{"formula": "CH2OH adsorbed on (211)-oriented iridium after prior adsorption of 1.6 C₅H₅ groups per nm²", "case": "in-plane cell area 1.82 nm²", "xc": "r2SCAN+rVV10//rev-vdW-DF2", "remark": "the same calculation in rev-vdW-DF2 missed its lab check on clean surfaces; an adsorbed state may be short-lived; the clean surface's cell may differ in width", "coverage-induced change in adsorption energy from the clean surface (positive if weaker) [eV]": 0.18}
{"formula": "atomic C on acac-precovered Mo(110) (2.3 acac/nm²)", "case": "1.75 nm² cell, acac: acetylacetonate", "xc": "r2SCAN+rVV10//rev-vdW-DF2", "remark": "the same calculation in rev-vdW-DF2 missed its lab check on clean surfaces; the layer has a lower arrangement that the search missed; the clean surface's cell may differ in width", "coverage-induced change in adsorption energy from the clean surface (positive if weaker) [eV]": -0.19}
{"formula": "RhH(PF3)4 adsorbed on Rh(111) precovered with 7.6 O per nm²", "case": "1.57 nm² cell", "xc": "RPBE//rev-vdW-DF2", "remark": "the same calculation in rev-vdW-DF2 missed its lab check on clean surfaces; an adsorbed state may be short-lived; it may split as it lands; the layer has a lower arrangement that the search missed; the search may have missed a lower arrangement of the layer; it binds differently on the clean surface", "coverage-induced change in adsorption energy from the clean surface (positive if weaker) [eV]": -1.09}
{"formula": "atomic N adsorbed on Ru(0001) precovered with 1.3 dmpd per nm²", "case": "1.59 nm² cell, dmpd: 2,4-dimethylpentadienyl", "xc": "rev-vdW-DF2", "remark": "this method missed its lab check on clean surfaces; the clean surface's cell may differ in width", "coverage-induced change in adsorption energy from the clean surface (positive if weaker) [eV]": -0.03}
{"formula": "Al(CH3)2(ads) on (Al,Sc)-terminated Al3Sc(111) with Cl preadsorbed at 8.6 nm⁻²", "case": "in-plane cell area 1.16 nm²", "xc": "optB88-vdW//rev-vdW-DF2", "remark": "the same calculation in rev-vdW-DF2 missed its lab check on clean surfaces; the layer rearranges into a higher form than its reference, and a lower one may exist; it binds differently on the clean surface", "coverage-induced change in adsorption energy from the clean surface (positive if weaker) [eV]": 0.03}
{"formula": "Si2H6 adsorbed on Si-terminated IrSi(011) (axes b < a < c) precovered with 7.6 Si per nm²", "case": "1.57 nm² cell", "xc": "RPBE//rev-vdW-DF2", "remark": "the same calculation in rev-vdW-DF2 missed its lab check on clean surfaces; an adsorbed state may be short-lived; it may split as it lands; it binds differently on the clean surface", "coverage-induced change in adsorption energy from the clean surface (positive if weaker) [eV]": -0.06}
{"formula": "Co(tmeda)Cl2 adsorbed on Co/Si-terminated CoSi(100) precovered with 3.8 I per nm²", "case": "1.56 nm² cell, tmeda: tetramethylethylenediamine", "xc": "optB88-vdW//rev-vdW-DF2", "remark": "the same calculation in rev-vdW-DF2 missed its lab check on clean surfaces; the search may have missed a lower arrangement of the layer; it binds differently on the clean surface", "coverage-induced change in adsorption energy from the clean surface (positive if weaker) [eV]": 0.96}
{"formula": "Al(CH3)2Cl adsorbed on Al/Ni-terminated NiAl(110) precovered with 2.4 dmap per nm²", "case": "1.64 nm² cell, dmap: 1-dimethylamino-2-propoxide", "xc": "rev-vdW-DF2", "remark": "this method missed its lab check on clean surfaces; the layer has a lower arrangement that the search missed; the clean surface's cell may differ in width", "coverage-induced change in adsorption energy from the clean surface (positive if weaker) [eV]": 0.51}
{"formula": "SiH3Cl adsorbed on Si-terminated NbSi2(10-12) precovered with 7.8 CH3O per nm²", "case": "1.53 nm² cell", "xc": "r2SCAN+rVV10//rev-vdW-DF2", "remark": "the same calculation in rev-vdW-DF2 missed its lab check on clean surfaces; the surface itself rearranges; an adsorbed state may be short-lived; it may split as it lands; it binds differently on the clean surface", "coverage-induced change in adsorption energy from the clean surface (positive if weaker) [eV]": 0.79}
{"formula": "adsorbed SiHI2 on Me-amd-precovered (1.9 nm⁻²) Ni/Si-terminated NiSi(111)", "case": "1.54 nm² cell, Me-amd: N,N'-dimethylacetamidinate", "xc": "RPBE//rev-vdW-DF2", "remark": "the same calculation in rev-vdW-DF2 missed its lab check on clean surfaces; the layer rearranges into a higher form than its reference, and a lower one may exist; an adsorbed state may be short-lived; the search may have missed a lower arrangement of the layer; the clean surface's cell may differ in width", "coverage-induced change in adsorption energy from the clean surface (positive if weaker) [eV]": -0.10}
{"formula": "Al(dmap)(CH3) adsorbed on Al-terminated θ-CuAl2(001) precovered with 3.3 dmap per nm²", "case": "1.83 nm² cell, dmap: 1-dimethylamino-2-propoxide", "xc": "RPBE//rev-vdW-DF2", "remark": "the same calculation in rev-vdW-DF2 missed its lab check on clean surfaces; the clean surface's cell may differ in width; it binds differently on the clean surface", "coverage-induced change in adsorption energy from the clean surface (positive if weaker) [eV]": 2.35}